[r2SCAN meta-GGA] Ru [P6_3/mmc], W_Ru + O_i defect complex, 96-site cell, 1.90 Å separation, no common host neighbours, O with 3 Ru neighbours: excess relaxation volume of the pair over the two separated defects combined = 0.2 Å3, greatest distance moved by a host atom = 0.23 Å, partial charge on tungsten from Bader analysis = 1.14 e, shortest tungsten-ruthenium distance = 2.46 Å, W off-site displacement = 0.38 Å, partial charge on oxygen from Bader analysis = -1.04 e
[r2SCAN meta-GGA] Co [Fm-3m], Ti_Co + N_i defect complex, cell with 108 lattice sites, defect–defect distance 1.93 Å, 4 bridging host atoms, N 5-fold coordinated to Co: excess relaxation volume of the pair over the two separated defects combined = 0.4 Å3, greatest distance moved by a host atom = 0.14 Å, partial charge on titanium from Bader analysis = 1.41 e, shortest titanium-cobalt distance = 2.49 Å, Ti off-site displacement = 0.13 Å, partial charge on nitrogen from Bader analysis = -1.32 e
[r2SCAN meta-GGA] Mo [Im-3m], Ru-F pair (Ru on Mo's site and F off-centre on a vacant Mo site), 108-site supercell, 3.30 Å apart, on lattice sites 3.15 Å apart, sharing 2 host neighbours, F beside 5 Mo: excess relaxation volume of the pair over the two separated defects combined = -0.2 Å3, greatest distance moved by a host atom = 0.07 Å, partial charge on ruthenium from Bader analysis = -0.88 e, shortest ruthenium-molybdenum distance = 2.72 Å, Ru off-site displacement = 0.04 Å, partial charge on fluorine from Bader analysis = -0.79 e
[r2SCAN meta-GGA] RuAl [Pm-3m], pair of hydrogen and oxygen interstitials, CsCl prototype, 108-site cell, d = 2.99 Å, non-overlapping host neighbour shells, H neighbours: 2 Ru + 2 Al, O neighbours: 2 Al + 2 Ru: excess relaxation volume of the pair over the two separated defects combined = 0.1 Å3, greatest distance moved by a host atom = 0.33 Å, partial charge on hydrogen from Bader analysis = -0.50 e, shortest hydrogen-ruthenium distance = 1.66 Å, partial charge on oxygen from Bader analysis = -1.42 e, shortest oxygen-aluminum distance = 1.81 Å